The (10-10) surface of MgRh3In2 in P-3m1 (11.6 Å film) was studied in DFT-LDA, where its work function φ equals 4.4 eV.

Within r2SCAN meta-GGA, neutral Ar in an interstitial position in SnTlAgF$_{6}$ in P312, No. 149 (vs. pure elements, 27 atoms/cell) is found to have a formation enthalpy of 0.2 eV.

Within PET-OMat-S (machine-learned potential), a (010) slab of Cu$_{2}$Y$_{2}$O$_{5}$ in C2/m, No. 12 (3.9 Å thin film) is found to have a γ$_{surf}$ of 1.0 J m-2.

A (001) slab of ZnBaSe$_{2}$ in Pnma, No. 62 (22.8 Å thin film) was studied in vdW-DF3-opt1, where its VBM depth below vacuum equals 5.1 eV.

Within r2SCAN meta-GGA, a neutral Nb vacancy in strontium pyroniobate in C2/m, No. 12 (33-atom simulation cell) is found to have a total spin moment m$_{s}$ of the cell of 3 Bohr magnetons and a largest local spin magnetic moment μ$_{spin}$ of 0.801 Bohr magnetons.

Neutral antisite Ga on the Sn sublattice (site 1 of 2) in Sn$_{3}$GaMg$_{4}$ in P4/mmm, No. 123 (32-atom simulation cell) was studied in DFT (PBEsol) (remark: doubtful), where its electronic DOS in a window of about ±0.4 eV centered on the Fermi energy equals 0.434 states/eV per atom.

A neutral Pt vacancy (site 4 of 5) in Pt$_{14}$CoV in P4/mmm, No. 123 (32-atom simulation cell) was studied in BEEF-vdW, where its electronic DOS in a window of about ±0.4 eV centered on the Fermi energy equals 1.213 states/eV per atom, its spin polarization near the Fermi level equals -10.30 %, its total spin moment m$_{s}$ of the cell equals 6.03 Bohr magnetons and its largest local spin magnetic moment μ$_{spin}$ equals 2.013 Bohr magnetons.

ordered Al$_{0.5}$In$_{0.5}$P$_{0.25}$As$_{0.25}$Sb$_{0.5}$ in Amm2, No. 38 was studied in DFT-LDA (remark: doubtful: it includes the strain energy of another functional's geometry), where its enthalpy of formation equals -0.2 eV/atom.

V substituting for Ta (site 1 of 2) in 4Hb-TaS2 in P63/mmc (1 in 12) was studied in DFT (PBEsol) (remark: doubtful), where its total spin moment m$_{s}$ of the cell equals 1.668 Bohr magnetons.

A neutral In-on-Ga antisite (4-fold site) in Sr2Mg4InGa3 in P-4m2 (30-atom cell, from the pure elements) was studied in DFT-LDA (remark: doubtful: it includes the strain energy of another functional's geometry), where its formation enthalpy equals -0.2 eV.

An ultrathin sheet of TaO$_{2}$I in Cmcm, No. 63 (1-layer) was studied in HSE06+D3, where its E$_{vac}$ − E$_{CBM}$ equals 4.6 eV.

A neutral Si vacancy (next to 2 Ge and 2 Si) in GeSi2 in P2/m (48-atom cell) was studied in r²SCAN+rVV10 (remark: doubtful: the moment doesn't fit the electron count, so bands are partly filled on this k-mesh), where its calculated highest occupied to lowest unoccupied eigenvalue gap equals 0.000 eV.

Ni$_{2}$Ti$_{6}$N in C2/m, No. 12 was studied in DFT (PBEsol), where its enthalpy of formation equals -0.7 eV/atom.

FePd2Zn in P4/mmm was studied in HSE06 hybrid DFT (remark: doubtful: it includes the strain energy of another functional's geometry), where its enthalpy of formation equals -0.5 eV/atom.

The (001) surface of TaSi in P213 (7.5 Å film) was studied in LDA (VWN), where its electronic DOS in a window of about ±0.2 eV centered on the Fermi energy equals 0.532 states/eV per atom.

Ga$_{5}$Sr in P6/mmm, No. 191 was studied in DFT (PBEsol), where its electronic DOS in a window of about ±0.2 eV centered on the Fermi energy equals 0.425 states/eV per atom, its G$_{VRH}$ equals 15.82 GPa, its isotropic Young's modulus in the Voigt–Reuss–Hill (VRH) scheme equals 42.73 GPa, its C$_{11}$ equals 73.60 GPa, its C$_{12}$ equals 59.85 GPa and its C$_{13}$ equals 22.83 GPa.

Within HSE06 hybrid DFT, AgYSe$_{2}$ in P-42$_{1}$m, No. 113 is found to have an atomic volume of 25 Å3/atom.

Zn$_{2}$OSe in I-42d, No. 122 was studied in SevenNet-l3i5 (machine-learned potential) (remark: without LO-TO splitting), where its highest optical phonon frequency at Γ equals 401 cm⁻¹.

Zn$_{4}$PtBa in Pmma, No. 51 was studied in optPBE-vdW, where its electronic DOS in a window of about ±0.4 eV centered on the Fermi energy equals 0.466 states/eV per atom.

A (0001) slab of In$_{7}$Mg$_{2}$ in P-31m, No. 162 (14.6 Å thin film) was studied in HSE06 hybrid DFT (remark: doubtful: the k-mesh, or the interpolation on it, may be too coarse), where its work function φ equals 4.1 eV.

Ag replacing Ir in ZnNi$_{8}$Ir$_{2}$ in C2/m, No. 12 (sublattice concentration 1/6) was studied in DFT (PBEsol) (remark: doubtful: two programs disagree under PBEsol), where its total spin moment m$_{s}$ of the cell equals 2.098 Bohr magnetons.

Within r²SCAN+D3(BJ)+SOC, As replacing Si (next to 3 Hf and 6 Pt) in Pt$_{4}$Hf$_{3}$Si$_{4}$ in C2/m, No. 12 (sublattice concentration 1/12) is found to have an electronic DOS in a window of about ±0.4 eV centered on the Fermi energy of 0.307 states/eV per atom.

Within DFT (PBEsol), Mg3ZnN in Pm-3m is found to have an electronic DOS in a window of about ±0.4 eV centered on the Fermi energy of 0.308 states/eV per atom, a G$_{VRH}$ of 52.11 GPa, an isotropic Young's modulus in the Voigt–Reuss–Hill (VRH) scheme of 126.9 GPa, a C$_{11}$ of 132.8 GPa, a C$_{12}$ of 45.74 GPa and a C$_{44}$ of 58.75 GPa.

Within SCAN+rVV10, neutral antisite Sb on the P sublattice (site 2 of 2) in Ga$_{7}$P$_{2}$As$_{2}$Sb$_{3}$ in Cm, No. 8 (vs. pure elements, 28 atoms/cell) (remark: doubtful: it includes the strain energy of another functional's geometry) is found to have a formation enthalpy of 0.5 eV.